Task: estimate the r2SCAN+D3(BJ) result for a (100) slab of Ag$_2$Cl$_3$Rb [Immm, #71] (8.5 Å film).
Answer: VBM depth below vacuum 5.3 eV

Task: estimate the optB88-vdW result for the (010) surface of SrScCuTe3 [P21/m] (4.2 Å film).
Answer: VBM depth below vacuum 5.3 eV

Q: What does r2SCAN give for a free-standing 2D crystal of Ni$_2$S$_3$Se?
A: The VBM depth below vacuum is 5.7 eV.

Q: What does PBEsol give for a (100) slab of Ba$_2$S$_3$Sr (about 11 Å thick ({110} on the underlying cubic axes))?
A: The VBM depth below vacuum is 3.8 eV.

Q: What does PBEsol give for a (0001) slab of Bi$_2$Mg$_3$ [R-3c, #167] (8.6 Å film)?
A: The VBM depth below vacuum is 4.4 eV.

Q: What does MGGAC give for the (001) surface of Pb2CdS3 [Immm] (12.1 Å film)?
A: The VBM depth below vacuum is 5.0 eV.

Q: What does vdW-DF-cx give for a sheet of CaMgP2Se6 [R3] (2 layers)?
A: The VBM depth below vacuum is 6.2 eV.

Task: estimate the HSE06 result for a (100) slab of As$_2$O$_2$Sr$_2$Zn$_3$ [I4/mmm, #139] (4.1 Å film).
Answer: VBM depth below vacuum 3.6 eV

Q: What does AM05 give for a (11-20) slab of CdMgTe$_5$Zn$_3$ [R3m, #160] (4.4 Å film)?
A: The VBM depth below vacuum is 5.5 eV.

Task: estimate the r2SCAN+rVV10 result for the (010) surface of Ba2MgAl2As4 [C2/m] (8.1 Å film).
Answer: VBM depth below vacuum 3.4 eV

Q: What does HSE12s give for a (010) slab of S$_2$SnSr [P2$_1$/m, #11] (6.2 Å film)?
A: The VBM depth below vacuum is 4.7 eV.

Task: estimate the r2SCAN+D4+SOC result for a (11-20) slab of BaClNSr [R3m, #160] (15.7 Å film).
Answer: VBM depth below vacuum 2.4 eV